Q: What does HSE06 ΔSCF give for a Ge atom (bonded to 1 B at 2.08 Å, 2 Si at 2.38 to 2.40 Å and 1 Ge at 2.43 Å; bonded to the added B; 1.7 Å into the Si0.75Ge0.25 from the Si0.75Ge0.25/SiO2 interface at the channel's lower face) at a Si dangling bond (backed by two Ge and one O) with B in place of the Si (charge 0; 0.9 Å into the Si0.75Ge0.25 from the Si0.75Ge0.25/SiO2 interface at the channel's lower face) in a stack of HfO₂/SiO₂/strained-Si₀.₇₅Ge₀.₂₅(001) stack (Si in-plane lattice parameter) (remark: atoms' shifts narrowly missed their lab check; one small model of the interface; the alloy is an ordered stand-in)?
A: The Ge 2p core-level shift relative to the same atom in the defect-free structure is -0.04 eV.

Q: What does PBEsol ΔSCF on r2SCAN geometries give for Ge on Y's site next to Ge on Y's site in cubic Y2O3 in Ia-3 (charge -2, on the Y site with 6 O at 2.25 to 2.33 Å and the Y site with 6 O at 2.28 Å, atom: Ge with 3 O at 1.86 to 2.10 Å, part of the defect) (remark: such values missed their lab check)?
A: The Ge 2p binding energy minus that of germanium substituting for yttrium in charge state +1 is -2.37 eV.

Task: estimate the PBEsol ΔSCF on HSE06 geometries result for a Ge atom (bonded to 3 Si at 2.41 to 2.43 Å; 2.1 Å from the defect's centre; 1.9 Å into the Si0.5Ge0.5 from the interface) at a Si vacancy (charge -2; 0.7 Å into the Si0.5Ge0.5 from the interface) in a stack of coherent epitaxial Si₀.₅Ge₀.₅ film on Si(001) (remark: atoms' shifts narrowly missed their lab check; one small model of the interface).
Answer: Ge 2p core-level shift relative to the same atom in the defect-free structure -1.11 eV, initial-state term of ΔE_B(Ge 2p) relative to the same atom in the defect-free model -1.04 eV and ΔE_B^final(Ge 2p), screening term only, vs. the same atom without the defect -0.07 eV

Q: What does HSE06 ΔSCF on r2SCAN geometries give for the antimony-tin pair (Sb_{Si}–Sn_{Ge}) in zincblende SiGe (an ordered alloy, charge +1, atom: Ge with 3 Si at 2.38 to 2.39 Å and 1 Sb at 2.60 Å, 2.6 Å from the defect) (remark: such values missed their lab check; one k-point can split like atoms by about 0.3 eV)?
A: The Ge 2p BE shift vs. pristine crystal is 0.52 eV.

Task: estimate the PBEsol ΔSCF on r2SCAN geometries result for Ge on Zr's site next to Ge on Zr's site in monoclinic ZrO2 in P21/c (charge -2, atom: Ge with 3 O at 1.93 to 2.03 Å, part of the defect) (remark: such values missed their lab check).
Answer: Ge 2p binding energy minus that of germanium substituting for zirconium in charge state 0 -1.89 eV

Task: estimate the r2SCAN ΔSCF on HSE06 geometries result for a Ge atom (bonded to 5 O at 1.75 to 2.00 Å; 3.3 Å from the defect's centre; 2.9 Å into the amorphous GeO2 from the interface) at interstitial H (charge -1; 0.1 Å into the amorphous GeO2 from the interface) in a stack of GeO₂/Ge(001) (remark: atoms' shifts narrowly missed their lab check; one small model of the interface; includes a wider rearrangement of the stack; atoms move off their sites).
Answer: Ge 2p core-level shift relative to the same atom in the defect-free structure -0.50 eV

Task: estimate the r2SCAN ΔSCF result for the indium-vacancy pair (In_{Ge}–V_{Ge}) in diamond-cubic germanium (at the measured lattice, charge -1, atom: Ge with 3 Ge at 2.46 to 2.49 Å and 1 In at 2.83 Å, 2.2 Å from the defect) (remark: such values missed their lab check; the ground state's spin is unsure; one k-point can split like atoms by about 0.3 eV; less sure, as charge may have moved towards the hole).
Answer: Ge 2p BE shift vs. pristine crystal -0.79 eV and final-state term of the Ge 2p CLS (referenced to the defect-free bulk) -0.09 eV

Q: What does r2SCAN ΔSCF give for a germanium atom occupying a silicon lattice site adjacent to a vanadium atom occupying a silicon lattice site in 4H-carborundum in P6₃mc (4H polytype, charge +1, on the Si site with 4 C at 1.89 to 1.90 Å and the Si site with 4 C at 1.88 to 1.89 Å, atom: Ge with 4 C at 1.95 to 1.99 Å, part of the defect) (remark: such values missed their lab check)?
A: The Ge 2p binding energy minus that of germanium substituting for silicon in charge state 0 is 0.46 eV, the initial-state term of ΔE_B(Ge 2p) (reference: Ge on the Si site, defect charge 0) is 0.51 eV and the final-state screening term in ΔE_B(Ge 2p) relative to Ge_Si(q = 0) is -0.05 eV.

Q: What does PBEsol ΔSCF on r2SCAN geometries give for a germanium atom occupying a zinc lattice site (Ge_{Zn}) in sphalerite zinc monoselenide (charge +2, atom: Ge with 4 Se at 2.41 Å, part of the defect) (remark: such values missed their lab check; less sure, as charge may have moved towards the hole)?
A: The Ge 2p binding energy minus that of germanium substituting for zinc in charge state 0 is 1.94 eV.

Q: What does PBEsol ΔSCF on HSE06 geometries give for a Ge atom (bonded to 1 F at 1.75 Å, 1 Si at 2.45 Å and 2 Ge at 2.47 to 2.50 Å; bonded to the added F; 0.5 Å into the Si0.25Ge0.75 from the interface) at a Ge dangling bond (backed by two Ge and one Si) with added F (charge 0; 0.2 Å into the amorphous SiO2 from the interface) in a stack of SiO2 on relaxed Si0.25Ge0.75(001) (remark: atoms' shifts narrowly missed their lab check; one small model of the interface; the alloy is an ordered stand-in)?
A: The Ge 2p XPS chemical shift relative to the average binding energy inside defect-free Si₀.₂₅Ge₀.₇₅ is 0.71 eV, the Ge 2p initial-state shift with respect to the average binding energy in the interior of the Si₀.₂₅Ge₀.₇₅ without the defect is 0.29 eV and the contribution of final-state effects to the germanium 2p XPS peak shift from the mean position inside the Si₀.₂₅Ge₀.₇₅ without the defect is 0.42 eV.